Simulation summary

Q: What does r2SCAN give for SrF₂ (strontium difluoride) (Fm-3m, no. 225) (cubic fluorite, shear plane (001), shear direction [110], all other σ_ij = 0) (remark: past the first instability in r2SCAN)?
A: The d(F–F) (most elongated F–F bond, shear strain γ = 24.5%) is 3.207 Å, the d(F–F) (most elongated F–F bond, shear strain γ = 28%) is 3.316 Å and the d(F–F) (most elongated F–F bond, shear strain γ = 31.5%) is 3.441 Å.